{"compound": "gaseous Re(OH)2⁻", "system": "quintet, anion of: dihydroxorhenium", "method": "ωB97X-D3(BJ)", "zero-point energy [eV]": 0.656, "minimum harmonic frequency ω_min [cm^-1]": 131, "max. harmonic vib. freq. [cm^-1]": 3854}
{"compound": "gaseous TaEtCl2⁺", "system": "doublet, rearranged, cation of: dichloro(ethyl)tantalum", "method": "ωB97X-D3(BJ)", "zero-point energy [eV]": 1.801}
{"compound": "gaseous MnOF2", "system": "name: difluorooxomanganese", "method": "ωB97X-D3(BJ)", "zero-point energy [eV]": 0.194}
{"compound": "gaseous Ta(OH)2", "system": "name: dihydroxotantalum", "method": "ωB97X-D3(BJ)", "remark": "a ground state's spin is unsure", "zero-point energy [eV]": 0.707, "minimum harmonic frequency ω_min [cm^-1]": 38, "max. harmonic vib. freq. [cm^-1]": 4021}
{"compound": "gaseous ZrClI⁻", "system": "doublet, anion of: chloroiodozirconium", "method": "ωB97X-D3(BJ)", "remark": "a ground state's spin is unsure", "zero-point energy [eV]": 0.037}
{"compound": "gaseous Mo(NtBu)2(NMe2)", "system": "name: bis(tert-butylimido)(dimethylamido)molybdenum", "method": "ωB97X-D3(BJ)", "zero-point energy [eV]": 9.174}
{"compound": "gaseous MgEtCl⁻", "system": "doublet, anion of: chloro(ethyl)magnesium", "method": "ωB97X-D3(BJ)", "zero-point energy [eV]": 1.739}
{"compound": "gaseous Pt(CO)2(PH3)", "system": "name: dicarbonyl(phosphine)platinum", "method": "ωB97X-D3(BJ)", "zero-point energy [eV]": 1.179}
{"compound": "gaseous Fe(CO)5⁺", "system": "doublet, cation of: pentacarbonyliron", "method": "ωB97X-D3(BJ)", "zero-point energy [eV]": 1.140}
{"compound": "gaseous BHEt⁺", "system": "singlet, cation of: ethylhydridoboron", "method": "ωB97X-D3(BJ)", "zero-point energy [eV]": 2.044}
{"compound": "gaseous Si(nPr)F3⁺", "system": "doublet, cation of: trifluoro(propyl)silane", "method": "ωB97X-D3(BJ)", "zero-point energy [eV]": 2.764}
{"compound": "gaseous SiOCl2⁻", "system": "doublet, anion of: dichlorooxosilicon", "method": "ωB97X-D3(BJ)", "zero-point energy [eV]": 0.167}
{"compound": "gaseous Si(OMe)3(OEt)", "system": "name: ethoxytrimethoxysilane", "method": "ωB97X-D3(BJ)", "zero-point energy [eV]": 5.487}
{"compound": "gaseous CHBrI2", "system": "name: bromodiiodomethane", "method": "ωB97X-D3(BJ)", "zero-point energy [eV]": 0.486, "minimum harmonic frequency ω_min [cm^-1]": 113, "max. harmonic vib. freq. [cm^-1]": 3217}
{"compound": "gaseous Al(iPr)Cl2", "system": "name: dichloro(isopropyl)aluminium", "method": "ωB97X-D3(BJ)", "zero-point energy [eV]": 2.642}
{"compound": "gaseous Ti(OEt)3⁺", "system": "singlet, cation of: triethoxotitanium", "method": "ωB97X-D3(BJ)", "zero-point energy [eV]": 5.803}
{"compound": "gaseous WCl5(C2H4)⁻", "system": "triplet, anion of: pentachloro(ethylene)tungsten", "method": "ωB97X-D3(BJ)", "zero-point energy [eV]": 1.653}
{"compound": "gaseous AlH2(OEt)⁻", "system": "doublet, anion of: ethoxodihydridoaluminium", "method": "ωB97X-D3(BJ)", "zero-point energy [eV]": 2.225}
{"compound": "gaseous RuI(CO)4⁻", "system": "singlet, anion of: tetracarbonyliodoruthenium", "method": "ωB97X-D3(BJ)", "zero-point energy [eV]": 0.921}
{"compound": "gaseous Nb(NH2)⁺", "system": "quartet, cation of: amidoniobium", "method": "ωB97X-D3(BJ)", "zero-point energy [eV]": 0.655}
{"compound": "gaseous GeHF2⁻", "system": "singlet, anion of: difluorogermyl radical", "method": "ωB97X-D3(BJ)", "zero-point energy [eV]": 0.275}
{"compound": "gaseous CH2Ph⁻", "system": "singlet, anion of: benzyl radical", "method": "ωB97X-D3(BJ)", "zero-point energy [eV]": 3.086}
{"compound": "gaseous [AlBr3]2", "system": "name: aluminium tribromide dimer", "method": "ωB97X-D3(BJ)", "zero-point energy [eV]": 0.232, "minimum harmonic frequency ω_min [cm^-1]": 9, "max. harmonic vib. freq. [cm^-1]": 527}
{"compound": "gaseous Se(tBu)Cl⁺", "system": "doublet, cation of: (tert-butyl)chloroselenium", "method": "ωB97X-D3(BJ)", "zero-point energy [eV]": 3.364}